DFT results

* hydroxylated α-cristobalite SiO2(101) (single silanols, 4.9 OH/nm²), C atom (in C12H15HfO; bonded to 3 C and Hf; one of 2 alike) of the adsorbed product of the step O-Hf(MeCp)2(OMe)* + H2O → O-Hf(MeCp)2(OH)* + MeOH (earlier: Hf(MeCp)2Me(OMe) binds at O-H and loses Me as CH4), surface concentration Γ = 0.61 nm⁻²: r²SCAN on r²SCAN+rVV10 geometries (remark: the product may have lower forms) Bader charge of C (ground state) -0.16 e, Bader charge of C (with the core hole, counting its charge) -1.27 e, adsorbate's gain of Bader electrons with the core hole (which overstates the charge transfer) 0.09, range of the initial-state C 1s shifts over the like atoms (highest less lowest) 0.16 eV